rev-vdW-DF2 run on RuO4(g) + 8 N2H4(g) → Ru(s) + 8 NHNH(g) + 4 H2(g) + 4 H2O(g) (remark: this method missed its lab check, putting depositions too far uphill) finished: reaction energy without zero-point or thermal corrections = 4.39 eV, free energy change of the reaction at 200 °C, 1 bar of each gas = -1.83 eV, free energy change of the reaction at 300 °C, 1 bar of each gas = -2.82 eV, free energy change of the reaction at 400 °C, 1 bar of each gas = -3.80 eV
r2SCAN+rVV10//rev-vdW-DF2 run on the reaction Mo(CH2CHCH2)Cp(CO)2(g) + 18 N2O(g) → Mo(s) + 10 CO2(g) + 5 H2(g) + 18 N2(g) (remark: this method missed its lab check, putting depositions too far uphill) finished: reaction energy without zero-point or thermal corrections = -43.01 eV, free energy change of the reaction at 200 °C, 1 bar of each gas = -53.89 eV, free energy change of the reaction at 300 °C, 1 bar of each gas = -55.82 eV, free energy change of the reaction at 400 °C, 1 bar of each gas = -57.78 eV